Computed values

compound, space group, system, method, "near-Fermi-level density of states (DOS, window half-width ≈ 0.4 eV) [states/eV per atom]"
Y2AgSn, #123, -, AM05, 0.810
TiNbGaC, #187, "Ta_Nb center, 1 of 8 replaced", DFT (PBEsol), 0.327